First-principles data

1. ZrN (space group Fm-3m), randomly placed O atoms on N sites, 12.0 per 100 lattice sites, or 24% of the N sites: r²SCAN on PBEsol geometries density of states at the Fermi level 0.32 states/(eV atom)
2. Mo (space group Im-3m), free-standing 0.67 nm thick (110) film, 3 atomic layers: PBEsol on rescaled r²SCAN geometries density of states at the Fermi level 0.917 states/(eV atom)
3. amorphous solid Ta$_{36}$Al$_{54}$N$_{10}$, melt-quenched: r²SCAN on PBEsol geometries (remark: a learned potential made the glass) density of states at the Fermi level 0.43 states/(eV atom)
4. Mo$_{2}$N (dimolybdenum nitride) (space group I4$_{1}$/amd), randomly placed Si atoms on Mo sites, 6.2 per 100 lattice sites, or 9% of the Mo sites: PBEsol (remark: the perfect host distorts too; even the perfect host changes shape in PBEsol, so it may not keep this structure; a cell changed shape, which a film might not allow) density of states at the Fermi level 0.53 states/(eV atom)
5. AlIr (space group Pm$\bar{3}$m), free-standing 1.33 nm diameter [111] nanowire, 54 atoms per repeat, as Al27Ir27: r2SCAN (remark: magnetic here, unlike the bulk, perhaps spuriously; functionals differ widely on its moments; its moments gain little, and may vanish with more k-points) density of states at the Fermi level 0.517 states/(eV atom)
6. Al (aluminum) (space group Fm$\bar{3}$m), free-standing 2.11 nm diameter [100] nanowire, 88 atoms per repeat: RPBE on rescaled r²SCAN geometries density of states at the Fermi level 0.376 states/(eV atom)
7. TiN (space group Fm-3m), randomly placed C atoms on N sites, 12.0 per 100 lattice sites, or 24% of the N sites: r²SCAN on PBEsol geometries density of states at the Fermi level 0.36 states/(eV atom)
8. RuAl (ruthenium aluminide) (space group Pm$\bar{3}$m), randomly placed S atoms on Al sites, 2.8 per 100 lattice sites, or 6% of the Al sites: r²SCAN on PBEsol geometries density of states at the Fermi level 0.70 states/(eV atom)
9. Al5Mo (space group R-3c), antisite disorder, long-range order parameter 0.74, where 1 is ordered and 0 random: PBEsol density of states at the Fermi level 0.34 states/(eV atom), energy above the perfect crystal 0.076 eV/atom
10. Al3Ti (space group I4/mmm), antisite disorder, D022 structure, long-range order parameter 0.75, where 1 is ordered and 0 random: r²SCAN on PBEsol geometries density of states at the Fermi level 0.45 states/(eV atom), energy above the perfect crystal 0.111 eV/atom
11. WC (tungsten carbide) (space group P$\bar{6}$m2), free-standing 0.76 nm thick (10-10) film, 6 atomic layers, unlike faces with the top one C-terminated: PBEsol + non-self-consistent spin-orbit coupling on rescaled r²SCAN geometries (remark: a lower magnetic state may have been missed; functionals differ widely on its moments) density of states at the Fermi level 0.704 states/(eV atom)
12. Ru (space group P63/mmc), free-standing 0.94 nm thick (10-10) film, 8 atomic layers, both faces Ru-terminated and cut 0.78 Å above the next layer: PBEsol + non-self-consistent spin-orbit coupling on rescaled r²SCAN geometries (remark: functionals differ widely on its moments) density of states at the Fermi level 1.24 states/(eV atom)
13. Cu (space group Fm-3m), free-standing 0.54 nm thick (100) film, 3 atomic layers: RPBE on rescaled r²SCAN geometries density of states at the Fermi level 0.364 states/(eV atom)
14. NiAl (nickel monoaluminide) (space group Pm$\bar{3}$m), free-standing 0.4 nm thick (110) film, 2 atomic layers: RPBE on rescaled r²SCAN geometries density of states at the Fermi level 0.741 states/(eV atom)
15. AlPt (space group P2$_{1}$3), free-standing 0.95 nm diameter [110] nanowire, 34 atoms per repeat, as Al17Pt17: PBEsol on rescaled r²SCAN geometries (remark: partly reconstructed from the ideal cut) density of states at the Fermi level 0.251 states/(eV atom)
16. CuAl$_{2}$ (copper dialuminide) (space group I4/mcm), free-standing 0.8 nm thick (100) film, 8 atomic layers, both faces Al-terminated and cut 1.09 Å above the next Al layer: r2SCAN density of states at the Fermi level 0.226 states/(eV atom)
17. TiC (titanium monocarbide) (space group Fm$\bar{3}$m), randomly placed Cl atoms on C sites, 12.0 per 100 lattice sites, or 24% of the C sites: r²SCAN on PBEsol geometries density of states at the Fermi level 0.37 states/(eV atom)
18. TiSi2 (space group Cmcm), free-standing 0.9 nm thick (010) film, 6 atomic layers, both faces Si-terminated and cut 1.99 Å above the next Ti layer: r2SCAN density of states at the Fermi level 0.621 states/(eV atom)
19. HfN (hafnium mononitride) (space group Fm$\bar{3}$m), randomly placed Hf vacancies, 2.9 per 100 lattice sites, or 6% of the Hf sites: LDA on PBEsol geometries density of states at the Fermi level 0.28 states/(eV atom)
20. RhAl (rhodium aluminide) (space group Pm$\bar{3}$m), randomly placed Rh vacancies, 11.8 per 100 lattice sites, or 24% of the Rh sites: r²SCAN on PBEsol geometries density of states at the Fermi level 0.25 states/(eV atom)
21. WSi$_{2}$ (tungsten disilicide) (space group I4/mmm), free-standing 0.46 nm diameter [100] nanowire, 4 atoms per repeat, as W2Si2: PBEsol on rescaled r²SCAN geometries (remark: the relaxation wasn't fully converged; functionals differ widely on its moments) density of states at the Fermi level 0.724 states/(eV atom)
22. CoSi$_{2}$ (cobalt disilicide) (space group Fm$\bar{3}$m), free-standing 0.61 nm thick (111) film, 6 atomic layers, both faces Si-terminated and cut 0.77 Å above the next Co layer, with 8.2 O atoms/nm² adsorbed in an ordered layer on the top face: RPBE on rescaled r²SCAN geometries density of states at the Fermi level (per atom of the conductor) 0.634 states/(eV atom)
23. Rh (metallic rhodium) (space group Fm$\bar{3}$m), randomly placed Si atoms on Rh sites, 12.0 per 100 lattice sites: PBEsol density of states at the Fermi level 1.1 states/(eV atom)
24. PdSi (palladium monosilicide) (space group Pnma), randomly placed Si atoms on Pd sites, 6.2 per 100 lattice sites, or 12% of the Pd sites: PBEsol (remark: a cell changed shape, which a film might not allow) density of states at the Fermi level 0.33 states/(eV atom)
25. MoSi$_{2}$ (molybdenum disilicide) (space group I4/mmm), randomly placed interstitial N atoms, 5.8 per 100 lattice sites: PBEsol density of states at the Fermi level 0.11 states/(eV atom)
26. Pd2Si (space group P-62m), randomly placed interstitial O atoms, 5.8 per 100 lattice sites: PBEsol (remark: many defects may have changed form on relaxing; a cell changed shape, which a film might not allow) density of states at the Fermi level 0.27 states/(eV atom)
27. RhSi (rhodium silicide) (space group P2$_{1}$3), free-standing 0.86 nm diameter [110] nanowire, 30 atoms per repeat, as Rh15Si15: r2SCAN (remark: magnetic here, unlike the bulk, perhaps spuriously; functionals differ widely on its moments; another spin state competes) density of states at the Fermi level 0.358 states/(eV atom)
28. NbP (niobium phosphide) (space group I4$_{1}$md), free-standing 0.5 nm thick (100) film, 3 atomic layers: PBEsol on rescaled r²SCAN geometries (remark: functionals differ widely on its moments) density of states at the Fermi level 0.862 states/(eV atom)
29. Co (space group P63/mmc), free-standing 1.39 nm thick (0001) film, 7 atomic layers: RPBE on rescaled PBEsol geometries density of states at the Fermi level 0.998 states/(eV atom)
30. Al$_{3}$Ir (space group P6$_{3}$/mmc), randomly placed Al atoms on Ir sites, 6.2 per 100 lattice sites, or 25% of the Ir sites: r²SCAN on PBEsol geometries (remark: the perfect host distorts too; the lattice partly rebuilt itself on relaxing; a cell changed shape, which a film might not allow) density of states at the Fermi level 0.26 states/(eV atom)
31. Mo$_{3}$Si (trimolybdenum silicide) (space group Pm$\bar{3}$n), free-standing 0.46 nm thick (111) film, 7 atomic layers, both faces Si-terminated: r2SCAN density of states at the Fermi level 0.832 states/(eV atom)
32. PtSi (platinum silicide) (space group Pnma), antisite disorder, long-range order parameter 0.50, where 1 is ordered and 0 random: r²SCAN on PBEsol geometries (remark: the perfect host distorts too; the lattice partly rebuilt itself on relaxing; a cell changed shape, which a film might not allow; not fully relaxed) density of states at the Fermi level 0.28 states/(eV atom), energy above the perfect crystal 0.241 eV/atom